crystal	space group	system	functional	volume per atom [A^3/atom]
Ge2Sb2Te5	No. 8	+1.2% biaxial strain in the (100) plane	r2SCAN	32